1. Al(N(CH3)2)2Cp adsorbed on the Al termination of Ni2Al3(10-11): rev-vdW-DF2 (remark: an adsorbate's ring lies on the surface, and has nearly left its metal) nearest-neighbor distance from adsorbate Al to surface Al 2.53 Å, shortest N–Al bond length between adsorbate and surface 2.07 Å, shortest C–Al bond length between adsorbate and surface 2.11 Å, adsorbate Al–N bond length 1.98 Å, max. C-N bond length (adsorbate) 1.49 Å, adsorbate Al–C bond length 2.04 Å